Computed values

Crystal	Space group	Case	observed	Functional	Result
tetragonal MoNa₄Se₅	I4	-	-	r²SCAN	D_calc 3.94 g/cc; energy above the convex hull of competing phases 105 meV per atom; cohesive energy (E_coh) 3.15 eV atom⁻¹
ScSi	I41/amd	no spin	ScSi (Cmcm): density 3.363 g/cm³ (X-ray)	r²SCAN	D_calc 3.36 g/cc; cohesive energy (E_coh) 5.19 eV atom⁻¹; density of states at the Fermi energy 0.642 per eV per atom
orthorhombic GeMnPd	Pnma	-	-	r²SCAN	D_calc 8.38 g/cc; energy above the convex hull of competing phases 21 meV per atom; cohesive energy (E_coh) 4.12 eV atom⁻¹; density of states at the Fermi energy 0.46 per eV per atom
cubic Co₂P	Fm3̄m	-	Co2P (Pnma): density 7.55 g/cm³ (X-ray)	r²SCAN	D_calc 7.43 g/cc; cohesive energy (E_coh) 4.73 eV atom⁻¹; density of states at the Fermi energy 0.445 per eV per atom
trigonal FNW	P3	-	-	r²SCAN	D_calc 10.10 g/cc; energy above the convex hull of competing phases 112 meV per atom; cohesive energy (E_coh) 5.87 eV atom⁻¹; density of states at the Fermi energy 0.01 per eV per atom
orthorhombic Cu₃Ge₂Y	Cmcm	-	-	r²SCAN	D_calc 7.41 g/cc; energy above the convex hull of competing phases 38 meV per atom; cohesive energy (E_coh) 4.35 eV atom⁻¹; density of states at the Fermi energy 0.29 per eV per atom
YCoIn2	C2/m	-	-	r²SCAN	D_calc 7.25 g/cc; energy above the convex hull of competing phases 68 meV per atom; cohesive energy (E_coh) 3.79 eV atom⁻¹; density of states at the Fermi energy 0.54 per eV per atom
monoclinic AlLa₃O₉Sc₂	C2/c	-	-	SCAN	D_calc 6.05 g/cc
monoclinic FSe₂Y	P2₁/c	-	-	r2SCAN+rVV10	D_calc 4.75 g/cc; energy above the convex hull of competing phases 290 meV per atom; cohesive energy (E_coh) 4.81 eV atom⁻¹
monoclinic Pt₃SiY₂	Cm	-	-	r²SCAN	D_calc 11.42 g/cc; energy above the convex hull of competing phases 51 meV per atom; cohesive energy (E_coh) 6.24 eV atom⁻¹; density of states at the Fermi energy 0.68 per eV per atom
tetragonal Cu₅Se₃	P4₂2₁2	-	-	r2SCAN+rVV10	D_calc 6.93 g/cc; energy above the convex hull of competing phases 31 meV per atom; cohesive energy (E_coh) 3.74 eV atom⁻¹; density of states at the Fermi energy 0.60 per eV per atom
YRhWO6	P-1	-	-	r²SCAN	D_calc 7.11 g/cc; energy above the convex hull of competing phases 121 meV per atom; cohesive energy (E_coh) 6.15 eV atom⁻¹
triclinic NiSe₅Te	P1	-	-	r2SCAN+rVV10	D_calc 5.25 g/cc; energy above the convex hull of competing phases 40 meV per atom; cohesive energy (E_coh) 3.10 eV atom⁻¹
triclinic AuF₃Sn	P1̄	-	-	r2SCAN+rVV10	D_calc 8.32 g/cc; energy above the convex hull of competing phases 74 meV per atom; cohesive energy (E_coh) 4.03 eV atom⁻¹; density of states at the Fermi energy 0.09 per eV per atom
orthorhombic Co₃Ge	Cmcm	-	-	r²SCAN	D_calc 9.17 g/cc; energy above the convex hull of competing phases 60 meV per atom; cohesive energy (E_coh) 4.51 eV atom⁻¹; density of states at the Fermi energy 0.55 per eV per atom
orthorhombic In₂MgN₄Si	Pna2₁	-	-	r²SCAN	D_calc 5.43 g/cc; energy above the convex hull of competing phases 55 meV per atom; cohesive energy (E_coh) 4.47 eV atom⁻¹
Mg2WSe5	P-6m2	-	-	r2SCAN+rVV10	D_calc 6.09 g/cc; energy above the convex hull of competing phases 285 meV per atom; cohesive energy (E_coh) 3.88 eV atom⁻¹; density of states at the Fermi energy 0.40 per eV per atom
hexagonal MoP₂	P6₃/mmc	-	-	r2SCAN+rVV10	D_calc 5.35 g/cc; cohesive energy (E_coh) 4.89 eV atom⁻¹
monoclinic Ba₂GaSe₃	P2₁	-	-	r2SCAN+rVV10	D_calc 5.26 g/cc; energy above the convex hull of competing phases 15 meV per atom; cohesive energy (E_coh) 4.42 eV atom⁻¹
monoclinic ordered Sc₀.₅In₀.₅N	P2/m	-	-	r²SCAN	D_calc 5.62 g/cc; energy above the convex hull of competing phases 199 meV per atom; cohesive energy (E_coh) 4.94 eV atom⁻¹
rhombohedral Mn₃Pd	R3̄m	-	-	r²SCAN	D_calc 7.68 g/cc; energy above the convex hull of competing phases 31 meV per atom; cohesive energy (E_coh) 3.70 eV atom⁻¹; density of states at the Fermi energy 0.49 per eV per atom
hexagonal Se₄V₃	P6₃/m	-	-	r²SCAN	D_calc 5.19 g/cc; energy above the convex hull of competing phases 51 meV per atom; cohesive energy (E_coh) 4.44 eV atom⁻¹; density of states at the Fermi energy 0.23 per eV per atom
trigonal CMoV	P31m	-	-	r²SCAN	D_calc 7.58 g/cc; energy above the convex hull of competing phases 50 meV per atom; cohesive energy (E_coh) 6.35 eV atom⁻¹; density of states at the Fermi energy 0.59 per eV per atom
monoclinic CaLa₂Se₆Zr	P2₁/c	-	-	r²SCAN	D_calc 5.32 g/cc; energy above the convex hull of competing phases 42 meV per atom; cohesive energy (E_coh) 5.17 eV atom⁻¹